Simulation summary

formula & symmetry & method & energy above hull [meV/atom] \\
\hline
BiSb$_3$Te$_6$ & Cm, monoclinic & r2SCAN+rVV10 & 1 \\